compound; space group; system; theory; remark; result
Ni3Al; Pm-3m; I migration by the interstitial mechanism, at rest I takes a site of Al and pushes that atom out; PBEsol on rescaled r2SCAN geometries; "not checked against measurements; run without spin, though r2SCAN would give the crystal moments; the lowest interstitial has a host atom off its site, which may take a high barrier to reach; in the undisturbed crystal it would dissolve less, bind to vacancies much more strongly and perhaps move faster; the small cell strains the interstitial, raising its energy; the small cell strains the saddle, raising its energy; reaching this path from the most stable site may cost more"; "Em (3D diffusion, without ZPE) 1.10 eV; migration energy Em for three-dimensional diffusion including r2SCAN ZPE 1.09 eV"
clean Al(111); -; ordered monolayer of the carboxylic acid C12H24O3 (R-COOH → RCOO* + ½ H2, R = 11-hydroxyundecyl); BEEF-vdW on rev-vdW-DF2 geometries; "not checked against measurements; a thicker slab binds a little more weakly; a small difference, which magnifies errors"; "reaction energy per additional molecule as coverage goes from 3.63 to 4.15 nm⁻² (negative if favourable) -1.9 eV; reaction energy per additional molecule as coverage goes from 4.15 to 4.84 nm⁻² (negative if favourable) -1.9 eV"
initially bare anatase TiO₂(001) after replacing 7.0 O per nm² with S; -; surface area of 1.28 nm² per cell; HSE06//r2SCAN+rVV10; the starting surface has a lower form; ΔE_vac vs. the unmodified surface (referenced to the potential deep in the slab) 1.49 eV
transition state of the gas-phase protolysis SiH2(N(CH3)2)(OCH3) + CH3OH → SiH(N(CH3)2)(OCH3)2 + H2; -; on the singlet surface; ωB97X-D3(BJ); -; "d(H–H) of the forming bond 1.12 Å; Mayer BO (H-H, forming) 0.39"
WC; P-6m2; free-standing 0.71 nm thick (0001) film, 5 atomic layers, both faces W-terminated, with 6.8 N atoms/nm² adsorbed in an ordered layer on the top face, 300 K, current along [1-100]; RPBE on rescaled r2SCAN geometries; not checked against measurements; "ballistic conductance per unit width G/W 5.98 G₀/nm; ballistic electrical conductance divided by cross-section area 0.648 ×10¹⁵ S/m²; ratio of ballistic conductance per cross-sectional area to that of the bulk 2.36; conductivity normalised by its bulk value at the same constant τ 2.08; G_bal/G_bal,clean along the same crystal direction 1.16"
NbAl3; I4/mmm; D022 structure, under a constant hydrostatic pressure of 4 GPa, in tension along [001], other stresses relaxed, stress and strain counted from the hydrostatic state; r2SCAN meta-GGA; -; "tensile Cauchy stress σ at a strain of 1% 2.96 GPa; tensile Cauchy stress σ at a strain of 2.5% 7.20 GPa; tensile Cauchy stress σ at a strain of 5% 13.7 GPa; tensile Cauchy stress σ at a strain of 7.5% 19.4 GPa; tensile Cauchy stress σ at a strain of 10% 24.3 GPa; tensile Cauchy stress σ at a strain of 12.5% 28.3 GPa"
product complex (PC) for WH₃(O)Cl + H₂ → WH₄(O) + HCl (protolysis, gas phase); -; spin-zero state; PW6B95-D3(BJ)//ωB97X-D3(BJ); not checked against measurements; enthalpy relative to the separated reactants at 298 K 120.5 kJ mol⁻¹
corundum (Al₂O₃); -; germanium replacing aluminum neighboring an oxygen-site vacancy, spin magnetic moments of 0 and 1 μB in charge states -1 and -2, respectively; HSE06 hybrid DFT; such values missed their lab check; "energy released on relaxing charge state -1 from the equilibrium geometry of charge state -2 to its own 1.61 eV; energy released on relaxing charge state -2 from the equilibrium geometry of charge state -1 to its own 2.13 eV"
reaction ZrCp2Cl2* → ZrCpCl2* + (Cp)* on Si-terminated ZrSi2(021) (axes c < a < b); -; -; harmonic transition-state theory on RPBE//rev-vdW-DF2; "the barrier may be far too high, as the path may not begin at the reactant's lowest pose; the saddle is mainly another motion than the bond's breaking"; "300 °C reverse rate constant per site at unit coverages, log10(k/s⁻¹) -1.9; common logarithm of the reaction probability per molecule striking the surface from the gas at 300 °C -20.3"
platinum thermal ALD on Pt(111), precursor Pt(CH₃)₂(CO)₂, second reactant O₃, third reactant H₂; -; doses: 10 Pa for 2 s then 100 Pa for 10 s then 100 Pa for 10 s, with 5 s purges; a mean-field microkinetic model on RPBE//rev-vdW-DF2 (worse than guessing on published processes); "this model missed its lab check; the model has no sink for the precursor's carbon, so any that stays limits growth; saturation is unsure, as dense layers rebuild the surface; etching; that may be false, as this functional puts deposition too far uphill; the outcome rests on a by-product's vapour pressure, which is very unsure; etching may be this functional's error"; "net number of Pt atoms deposited per unit area per cycle at 200 °C -21000 atoms/nm²; net number of Pt atoms deposited per unit area per cycle at 300 °C -4.6e+06 atoms/nm²"
tetragonal (P42/nmc) ZrO2 with Pr on 6.25% of the cation sites and compensating vacancies on 1.56% of the O sites; -; stress-free, one quasi-random Zr30Pr2O63 cell; DFT (PBEsol); the same calculation in r2SCAN+rVV10 missed its lab check; energy referenced to the polar Pca21 structure -0.5 meV per formula unit
SiHCl₃ adsorbed on the silicon-terminated (112) face of tetragonal MoSi₂ already covered with 19.4 molybdenum atoms per square nanometer; -; in-plane cell area 1.24 nm²; rev-vdW-DF2; "this method missed its lab check on clean surfaces; an adsorbed state may be short-lived; it may split as it lands; it binds differently on the clean surface"; ΔΔE_ads vs. clean surface (positive = weaker binding) -0.77 eV
five-coordinate site of GaF₃(01-12); -; reaction Ga* + 3 F* + pyridine(g) → Ga vacancy + GaF3(py)(g) (py = pyridine) at a top Ga atom (originally bonded to 5 F), surface area of 2.01 nm² per cell; ωB97M-V//r2SCAN+rVV10; not checked against measurements; energy of the overall reaction per atom removed 2.75 eV
reaction Zr(CH3)Cp2Cl* + H* → ZrCp2Cl* + CH4* on Al-terminated D023-ZrAl3(110); -; -; optB88-vdW//rev-vdW-DF2; "the same calculation in rev-vdW-DF2 missed its lab check; a lower minimum lies just before the saddle"; activation energy relative to the separately adsorbed reactants 0.68 eV
amorphous Ga2O3; -; reaction Ga-O + H2S → Ga-SH + H-O of one molecule with one Ga-O bond, at one 1.91 Å bond picked for a low transition state, with the attacked Ga bonded to 5 O, and the leaving O to 3 Ga at angles of 120° and 121° to the bond, in the product; r2SCAN+rVV10; "a learned potential made the glass; other bonds change too; the attacked bond doesn't fully break"; "distance between the attacked Ga and the leaving O 2.16 Å; d(Ga–S) between the attacked atom and the S from the molecule 2.34 Å; r(S_mol···H_transferred) 3.71 Å; d(O_leaving–H_transferred) 0.99 Å"
CH₃CH on the Si/Ti-terminated C54 TiSi₂(131) surface (a < b < c setting); -; -; RPBE//rev-vdW-DF2; the same calculation in rev-vdW-DF2 missed its lab check; ΔE_form (ref. CH₄(g) and H₂(g)) 1.63 eV
w-AlN; -; gallium replacing aluminum neighboring a hydrogen interstitial, charge 0, spin 1/2, about Cs symmetry, nucleus: Ga with 4 N at 1.94 to 1.95 Å, part of the defect, 2.46 Å from the atom with the most spin; PBEsol on HSE06 geometries; this charge is never the stable one; spin-up minus spin-down electron count in the atom's Voronoi cell 0.001 electrons
anatase TiO2 with 1 C for Ti in 16 formula units; -; stress-free, space group P1; DFT-LDA; not checked against measurements; calculated VBM–CBM gap 2.12 eV
1T-ZrS₂ (monolayer, free-standing), defect: Pd adatom; -; -; HSE06 hybrid DFT; -; "q at EF = E_VBM + Eg/2 0.00 e; upper limit of the stable charge-state range 1 e; minimum stable defect charge q_min 0.00 e"
subsurface interstitial F under the Si-terminated IrSi(011) surface; -; axes b < a < c, 1.3 F atoms/nm², most stable site 2.15 to 4.3 Å deep; rev-vdW-DF2; a whole plane shifted sideways, so it may depend on the slab's size; "F height above the topmost atoms of the clean surface -4.41 Å; closest fluorine–silicon contact distance 1.71 Å; Bader net atomic charge Q(F) -0.85 e"
cubic Y₂O₃; -; aluminum replacing yttrium neighboring interstitial oxygen, charge state -2, at the Y site coordinated by 6 O at 2.25–2.33 Å; r2SCAN meta-GGA; -; "Bader charge of one O atom 3.6 Å from the defect center -1.44 e; Bader charge of one Y atom 3.8 Å from the defect center 2.19 e; Bader charge of one Y atom 3.9 Å from the defect center 2.19 e; Bader charge of one O atom 3.9 Å from the defect center -1.44 e; Bader charge of one O atom 4.3 Å from the defect center -1.43 e; Bader charge of one Y atom 5.1 Å from the defect center 2.20 e"
gas-phase ligand exchange Ni(dmap)2 + SiH(CH3)3 → NiH(dmap) + Si(CH3)3(OCH(CH2N(CH3)2)(CH3)); -; dmap: 1-dimethylamino-2-propoxide; ωB97X-D3(BJ); -; "first reactant's reacting Ni–O bond length 1.84 Å; Mayer bond order of the first reactant's reacting nickel–oxygen bond 1.19; q_Hirshfeld(Ni) in the first reactant 0.17 e; second reactant's reacting Si–H bond length 1.49 Å; Mayer bond order of the reacting Si-H bond in the second reactant 0.94; charge on the silicon centre in the second reactant by Hirshfeld partitioning 0.36 e"
4H-SiC; -; fluorine replacing carbon neighboring titanium replacing silicon, 4H polytype, charge 0, spin 1/2, on the hexagonal site of Si and the quasi-cubic site of C, about Cs symmetry, nucleus: C with 4 Si at 1.85 to 1.89 Å, 3.53 Å from the atom with the most spin, mean of 2 alike; PBEsol on HSE06 geometries; -; "carbon-13 contact hyperfine coupling 10.5 MHz; dipolar ¹³C hyperfine coupling constant T (A∥ = a_iso + 2T) 2.01 MHz; spin-up minus spin-down electron count in the atom's Voronoi cell 0.019 electrons"
CaSi₂; R-3m; oxygen interstitial neighboring a calcium-site vacancy, in a hole beside the vacant site; LAK + defect scattering theory; "not checked against measurements; probably only metastable against splitting into two defects"; average residual resistivity per at.% over crystal directions, dilute limit 88.4 μΩ cm per at.%
bare Co(0001); -; "Zn atom (in C2H5Zn; bonded to C, and to 3 Co of the surface) of the adsorbed product of the step ZnEt2 → ZnEt* + Et*, coverage 1.19 per nm²"; r2SCAN on r2SCAN+rVV10 geometries; the product may have lower forms; "ground-state Bader charge of Zn 0.45 e; net Bader charge of the core-ionized zinc atom, core-hole charge included 0.70 e; Bader electrons gained by the adsorbate upon core-hole creation (overestimates the charge transfer) 0.82"
the fourth transition state in the aqueous cleavage of the Si-O bond of SiF3-OGa(OH)2(H2O) (a cluster model of a silicate of Ga) by F⁻; -; "3 further explicit waters, etchant at 1 mol/L, associative path; at this point: H transfer"; ωB97M-V/SMD//B3LYP-D4; -; "Si–O(leaving group) Wiberg bond index 0.43; IAO partial charge of the central Si 1.98 e; IAO partial charge of the leaving oxygen atom -0.82 e"
first transition state in the aqueous cleavage of the Zr-N bond of Zr(OH)3-NHZr(OH)3 (a cluster model of the oxidised surface of a nitride of Zr) by H2O2 (keeping its O-O bond); -; "3 further explicit waters, etchant at 1 mol/L, a path on which the metal first binds the new group; at this point: Zr-O forms"; B3LYP-D4/C-PCM; -; "Zr–N distance to the leaving group 2.196 Å; magnitude of the imaginary vibrational frequency 78 cm^-1; Zr-O distance (forming bond) 3.192 Å; forming bond–leaving group bond angle 74 deg"
amorphous In-Zn oxide (In:Zn = 2:1); -; "In atom (neighbours O at 2.10, 2.19, 2.21 and 2.28 Å; H at 1.81 Å; nearest metal In at 3.02 Å; 1.81 Å from the defect) at an O vacancy holding two H (charge 0; as two H on metals; the missing O was bonded to 4 In; nearest metals In at 2.1 Å, In at 2.3 Å, In at 2.4 Å, In at 2.8 Å and Zn at 3.7 Å)"; r2SCAN ΔSCF; "not checked against measurements; a learned potential made the glass"; In 3d core-level binding energy shift relative to the In average in the defect-free film 0.22 eV
zinc-blende BN; -; silicon replacing boron, spin magnetic moments of 1 and 0 μB in charge states 0 and -1, respectively; HISS; "one charge is never the lowest (negative U); this method missed its lab check"; "(0/−) level relative to the valence band maximum 6.01 eV; (0/−) level's depth below the conduction band minimum 0.64 eV"
aqueous scission of the silicon–oxygen bond in SiF₃-OSi(OH)F₂ (a molecular model for SiO₂) by HF in the presence of H₃O⁺; -; with 3 extra water molecules treated explicitly, 1 mol L⁻¹ preassembled etchant, via an associative pathway; r2SCAN-D4/SMD//B3LYP-D4; this method missed its lab check; G(TS4) − G(separated reactants) for Si-O cleavage at 25 °C 35.3 kJ mol⁻¹
amorphous In-Zn oxide (In:Zn = 5:1); -; "O atom (neighbours In at 2.12 Å (which has 5 O), In at 2.19 Å (4 O), In at 2.33 Å (5 O), Zn at 2.37 Å (4 O); 2.43 Å from the defect) at an O vacancy (charge +2; the missing O was bonded to 3 In; nearest metals In at 2.3 Å, In at 2.5 Å, In at 2.8 Å, In at 3.2 Å and In at 3.2 Å)"; r2SCAN meta-GGA; "such values missed their lab check; a learned potential made the glass"; "¹⁷O quadrupole coupling constant (C_Q) 2.88 MHz; EFG tensor asymmetry 0.68"
Nb interstitial in a-Ni₅₀Ta₅₀; -; largest interstitial voids as initial sites, relaxed, arithmetic mean over sites; RPBE on r2SCAN geometries; "the same calculation in r2SCAN missed its lab check; a learned potential made the glass; other atoms move most in some hops; single hops understate the barrier to diffusion"; lowest single-hop migration barrier 1.68 eV